Q: What does HSE06 give for a Sb-on-P substitution (site 6 of 8) in orthorhombic Ba1 P10 (space group Cmc2$_{1}$) (1 in 60)?
A: The substitution energy is 0.89 eV.

Q: What does HSE06 give for a Ti-on-Sc substitution in tetragonal Rh2 Sc1 Zr1 (space group P4/mmm) (1 in 8)?
A: The substitution energy is 0.92 eV.